DFT results

| compound | system | method | remark | pre-reactive complex energy relative to the separated reactants (free molecule and empty glass) [eV] |
|---|---|---|---|---|
| non-crystalline WO3 | reaction W-O + HCl → W-Cl + H-O of one molecule with one W-O bond, at one 1.7 Å bond picked for a low transition state, with the attacked W bonded to 5 O, and the leaving O to 1 W | r2SCAN on r2SCAN+rVV10 geometries | not checked against measurements; a learned potential made the glass; its cells are open ones, with large voids; the search is unsure in glasses with a metal | -0.22 |